SCAN+rVV10 run on Y4Au3Zn (space group P4/mmm, No. 123), -1% biaxial strain parallel to (001) finished: electronic DOS in a window of about ±0.2 eV centered on the Fermi energy = 0.509 states/eV per atom